Within DFT-PBE, Al<sub>2</sub>PAs [No. 115] (+4.5% shear strain between [100] and [001]) is found to have a static dielectric constant ε<sub>0</sub> of 11.0.

CdZn<sub>3</sub>S<sub>4</sub> [No. 8] (at 12 GPa) was studied in DFT-PBE, where its effective mass of electrons equals 0.19 m_e.

GaAlAs<sub>2</sub> [No. 156] (-2.4% biaxial strain in the (0001) plane, other dimensions held) was studied in DFT-PBEsol, where its calculated direct band gap equals 0.979 eV.

Within CHGNet 0.3.0 (machine-learned potential), PtPdNi<sub>2</sub>Si<sub>4</sub> [No. 6] (+2% biaxial strain in the (100) plane) is found to have an energy relative to the unstrained structure of 2.762 meV per atom and an average of the two in-plane principal stresses (tension taken as positive) of 1.408 GPa.

cobalt chromate (CoCrO<sub>4</sub>) [No. 63] was studied in DFT-PBE, where its average DOS within approximately ±0.4 eV of the Fermi level equals 0.464 states/eV per atom, its spin polarization P close to the Fermi level equals 30.96 % and its maximum atom-resolved spin moment equals 0.337 μ_B.

Within DFT (LDA), TaNiH [No. 38] (remark: doubtful: it includes the strain energy of another functional's geometry) is found to have a formation energy per atom of -0.16 eV per atom.

SiGeN<sub>2</sub>O [No. 4] (+2% biaxial strain in the (100) plane, other dimensions held) was studied in DFT-PBEsol (remark: without LO-TO splitting), where its highest phonon wavenumber at q = 0 (without LO–TO splitting) equals 967 cm-1.

Within PET-MAD-S 1.6 (machine-learned potential), B<sub>2</sub>NP [No. 160] is found to have a softest optical mode frequency at q = 0 (negative if unstable) of 307.3 cm-1.

Within PW91, BaSnPCl [No. 160] is found to have a calculated direct band gap of 1.176 eV.

zincblende cadmium sulfide [No. 216] (+3% uniaxial strain along [001], other dimensions held) was studied in B3LYP, where its calculated direct band gap equals 2.265 eV. In experiments on unstrained CdS (sphalerite, F-43m), the band gap is 2.42 eV (298 K).

Within r2SCAN+D3(BJ), cubic CsPbCl3 [Pm-3m] is found to have a formation energy per atom of -1.81 eV per atom.

Within rev-vdW-DF2, Zr<sub>2</sub>S<sub>3</sub>Se [No. 156] is found to have a formation energy per atom of -1.62 eV per atom.

AuPd<sub>3</sub>Sn<sub>4</sub> [No. 12] was studied in MACE-MPA-0 (machine-learned potential), where its Hill-averaged shear modulus G<sub>H</sub> equals 23.03 GPa and its Young's modulus (Voigt–Reuss–Hill average) equals 63.46 GPa.

CuGaBr<sub>4</sub> [No. 12] (+1% uniaxial strain along [010]) was studied in PBE+D3(BJ), where its energy relative to the unstrained structure equals 0.284 meV per atom.

Within MACE-MPA-0+D3(BJ) (machine-learned potential), Sr<sub>3</sub>ZrTi<sub>2</sub>O<sub>9</sub> [No. 164] is found to have a softest optical mode frequency at q = 0 (negative if unstable) of -60.58 cm-1.

Within DFT-PBE, YSc3In2N6 [Cm] (-2.25% uniaxial strain along [100], other dimensions held) (remark: doubtful) is found to have an effective mass of electrons of 0.36 m_e.